First-principles data

At the BEEF-vdW level, TaSc2N3O (Immm) (remark: doubtful: the gap is so narrow that the bands may be inverted) shows a hole effective mass (harmonic mean over directions) of 0.639 mₑ.

According to HSE06+BSE, LuOBr (Pmmn) (lattice fixed to that of ScOBr) (remark: doubtful) has a binding energy of the first direct exciton of 0.721 eV and a n_BSE(589 nm) of 2.074.

According to vdW-DF-cx, Fe3YBa2O8 (P4/mmm) has a magnetic moment per atom of 0.9 μB/atom.

According to CHGNet 0.3.0 (machine-learned potential), MnPtPdSi (F-43m) (at 4 GPa) has a volume per atom of 14 Å^3/atom.

At the SevenNet-0 (machine-learned potential) level, Lu3Si5N9O (Pbcm) shows a bulk modulus B of 176 GPa.

At the GGA-PBEsol level, Cs3KRb2O6 (Imm2) (+1.2% biaxial strain in the (001) plane) shows a computed minimum direct band gap of 1.812 eV.

According to BEEF-vdW, CoIr2 (C2/m) has a mean density of states in a window of roughly ±0.4 eV centred on E_F of 1.268 states/eV per atom, a spin polarization around the Fermi energy of -4.49 % and a largest single-site spin moment (m_max) of 1.667 Bohr magnetons.

At the r²SCAN level, RaAs2O6 (P-31m) (+1.6% uniaxial strain along [1-100]) shows a computed minimum direct band gap of 4.159 eV.